Computed values

According to ωB97M-V//ωB97X-D3(BJ), NH3 elimination from gaseous InH2(NH3)⁺ yielding InH2⁺ (remark: not checked against measurements) has a D(0 K) of 1.65 eV. At the PBEsol ΔSCF on r2SCAN+rVV10 geometries level, a surface N atom (bonded to 2 H and N; 0.6 Å below the adsorbate-free surface's top heavy atom) beside reacted XeF2 (split into Xe (with no bond to the surface), F (with no bond to the surface) and F (on Si)) on (0001)-oriented β-Si3N4 with surface concentrations of 6.0 × 10¹⁴ NH2/cm² and 6.0 × 10¹⁴ NH/cm² (areal coverage of 0.67 per square nanometer) (remark: its lab check passed, but had no case like this; other products may be lower) shows a N 1s binding energy (referenced to the vacuum level of the adsorbate-free surface, calibrated to one measured line) of 404.36 eV and a XPS chemical shift of N 1s from the substrate component of 3.81 eV.